r²SCAN predicts that Ta3Co2Si (Fd-3m) has a shear modulus of 71 GPa and a Young's modulus of 193 GPa. r²SCAN predicts that L12 FeNi₃ has a shear modulus of 105 GPa and a Young's modulus of 270 GPa. r²SCAN predicts that N2 Ti3 (Cmcm) has a shear modulus of 97 GPa and a Young's modulus of 255 GPa. r2SCAN+rVV10 gives In2 Se4 Si1 (I222) a shear modulus of 14 GPa and a Young's modulus of 34 GPa. r²SCAN gives Zn3Re4Si5O6N10 (Cm) (no spin) a shear modulus of 127 GPa and a Young's modulus of 322 GPa. r²SCAN predicts that Mo6 Nd1 Sb2 Te6 (R3̄) has a shear modulus of 33 GPa and a Young's modulus of 84 GPa. r²SCAN predicts that Zr6Au3C4 (R-3m) has a shear modulus of 93 GPa and a Young's modulus of 235 GPa. r²SCAN gives O7 Si2 W1 (P4₂2₁2) a shear modulus of 51 GPa and a Young's modulus of 126 GPa.